First-principles data

Calculations on the band of the bend of OH bonded to Si (mixed with the rock of CH3 bonded to C; the higher in wavenumber of 2 such; one mode per cell) at the reacting site after the step O-HfCl3* + tBuOH → O-HfCl2(OtBu)* + HCl (earlier: HfCl4 binds at O-H and loses Cl as HCl) on low-cristobalite SiO2(101) (single-silanol coverage: 4.9 nm⁻²) (lateral cell size 1.6 nm²) with DFT (PBEsol) (remark: such values missed their lab check in r2SCAN+rVV10; the product may have lower forms) yield an ω_harm of 1061 cm^-1. With r2SCAN+rVV10, we obtain for the band of the N-H stretch of hydrogen-bonded NH bonded to two Si (one mode per cell) at the reacting site after the step N-H* + B2H6 → N-B2H5* + H2 on β-Si3N4(0001) with 6.0 NH2 and 6.0 NH per nm² (1.5 nm² cell) (remark: such values missed their lab check in r2SCAN+rVV10; the product may have lower forms) an ω_harm of 3305 cm^-1 and a harmonic frequency with H replaced by D of 2415 cm^-1.